| Formula | Symmetry | Theory | Result | measured |
|---|---|---|---|---|
| cubic Hg3Zr | Pm-3m, #221 | r²SCAN | formation energy -0.1 eV/atom | - |
| K2IrBr2Cl4 | I4/mmm | r²SCAN+rVV10 | volume 26 Å³/atom | - |
| orthorhombic Re4GdSi2 | Pnnm, #58 | r²SCAN | nearest neighbours (Re–Si) 2.44 Å; nearest neighbours (Gd–Si) 3.01 Å | - |
| YRhO3 | Pnma | r²SCAN | distance to the next valence band 0.00 eV | - |
| ZrPtGe | Pnma | r²SCAN | absorption of a small sphere in water (400 to 700 nm) 11 μm²/μm³; absorption of a small sphere in water (700 to 1350 nm) 3.1 μm²/μm³ | - |
| monoclinic In2Li2SiSe6 | Cc, #9 | r²SCAN+rVV10 | hole mass (at 9° from [10−1]) 1.0 m_e; hole mass (along b) 1.1 m_e; hole mass (at 10° from [101]) 1.9 m_e | - |
| trigonal NiBiAtO6 | P-31c, #163 | r²SCAN+U | energy above hull 83 meV/atom; density 7.82 g/cm³; formation energy with spin-orbit coupling -0.666 eV/atom | - |
| orthorhombic SnCu4S4 | - | r²SCAN | formation energy -0.3 eV/atom | formation enthalpy -327.7 kJ/mol (298 K, EMF) |
| tetragonal HfCs2BrCl5 | I4mm, #107 | r²SCAN+rVV10 | volume 31 Å³/atom | - |
| Ba2PtAuN | P4/mmm | r²SCAN+rVV10 | reflectance (450 nm) 29 %; reflectance (550 nm) 35 %; reflectance (633 nm) 42 %; reflectance (650 nm) 43 % | - |
| triclinic C15H12CrN2O2S2 | P-1, #2 | r²SCAN+rVV10 | mean Bader basin volume (N) 15.9 Å³; mean Bader basin volume (H) 6.5 Å³; mean Bader basin volume (Cr) 8.6 Å³; mean Bader basin volume (C) 10.5 Å³; mean Bader basin volume (O) 20.3 Å³; mean Bader basin volume (S) 19.4 Å³ | - |
| monoclinic In2ScLa2 | C2/m, #12 | r²SCAN | states at the Fermi level 0.69 per eV per atom | - |
| rhombohedral Y3Rb4SbS8 | R-3m, #166 | r²SCAN+rVV10 | hole mass (in the ab plane) 0.86 m_e; hole mass (along c) 11 m_e | - |
| monoclinic Sm2NdK3Te6 | C2/m, #12 | r²SCAN+rVV10 | hole mass (along b) 0.39 m_e; hole mass (along a) 0.39 m_e; hole mass (normal to the ab plane) 2.0 m_e | - |
| cubic WMgPb2O6 | Fm-3m, #225 | r²SCAN with spin–orbit coupling | r2SCAN gap with the coupling 2.72 eV | - |
| triclinic C8H11ClN4S | P-1, #2 | r²SCAN+rVV10 | distance to the next valence band 0.30 eV | - |
| orthorhombic ZnEuBaTe3 | Cmcm, #63 | r²SCAN+rVV10 | nearest neighbours (Zn–Te) 2.65 Å; nearest neighbours (Eu–Te) 3.18 Å; nearest neighbours (Ba–Te) 3.50 Å | - |
| trigonal Pu2YRb3O9 | P3m1, #156 | r²SCAN shifted to the HSE06 gap | calculated onset above band gap 0.35 eV; onset of direct absorption at 10 per μm 2.86 eV; direct absorption at 589 nm 0.00 per μm; efficiency of an ideal solar cell 0.5 μm thick by direct absorption 5.8 % | - |
| triclinic Al2Ga5Ag | P1, #1 | r²SCAN | formation energy 0.1 eV/atom | - |
| tetragonal Ga2Cu2PtPdTi2 | P-4m2, #115 | r²SCAN | states at Fermi level with spin-orbit coupling 0.40 per eV per atom | - |
| monoclinic AlAgTa | P21/m, #11 | r²SCAN | resistivity times mean free path along worst axis 17.3 ×10⁻¹⁶ Ω m² | - |
| rhombohedral TlRuS2O8 | R-3, #148 | r²SCAN | sizes of spin moments (with spin-orbit coupling, Ru) 0.63 μB | - |
| monoclinic Y4GeTeS2 | P2/m, #10 | r²SCAN | formation energy -1.8 eV/atom | - |
| orthorhombic Sc2ZnS4 | Pnma, #62 | r²SCAN | elastic constant (C11) 123 GPa; elastic constant (C12) 49.9 GPa; elastic constant (C13) 54.7 GPa; elastic constant (C22) 124 GPa; elastic constant (C23) 51.2 GPa; elastic constant (C33) 147 GPa | - |
| tetragonal AlLa5S4 | I4/m, #87 | r²SCAN+rVV10 | mean Bader basin volume (La) 23.6 Å³; mean Bader basin volume (Al) 34.3 Å³; mean Bader basin volume (S) 28.7 Å³ | - |
| orthorhombic Cd4PoSe3 | Pmm2, #25 | r²SCAN+rVV10 | volume 30 Å³/atom | - |
| triclinic MnC12N4H8Se2Cl2 | P-1, #2 | r²SCAN+rVV10 | net magnetic moment 0.0 μB/atom | - |
| triclinic C3H10ClN3S | P-1, #2 | r²SCAN+rVV10 | electron density of states mass 3.7 m_e; effective density of conduction states at 300 K 1.8e+20 per cm³; distance to the next conduction band 0.01 eV; hole mass 12 m_e; hole density of states mass 14 m_e; effective density of valence states at 300 K 1.3e+21 per cm³ | - |
| monoclinic MoZnBaF7 | P21/c, #14 | r²SCAN+U | electrons per atom (filled shells, Ba 5p) 6.0; band centre from the valence band top (filled shells, Ba 5p) -10.95 eV; electrons per atom (filled shells, Zn 3d) 10; band centre from the valence band top (filled shells, Zn 3d) -4.50 eV; electrons per atom (filled shells, Mo 4d) 3.8; band centre from the valence band top (filled shells, Mo 4d) -2.30 eV | - |
| FeOCl-type TiNI | - | r²SCAN+rVV10 | bulk over shear modulus 1.45; longitudinal sound speed 4.29 km/s; transverse sound speed 2.57 km/s; mean sound speed 2.84 km/s; Debye temperature 308 K; minimum lattice thermal conductivity 0.69 W/(m K) | - |
| monoclinic Ba3AsAt2 | C2/m, #12 | r²SCAN+rVV10 | resistivity times mean free path along worst axis 42.6 ×10⁻¹⁶ Ω m² | - |
| PbCe4S8 | C2/m | r²SCAN+rVV10 | volume 30 Å³/atom | - |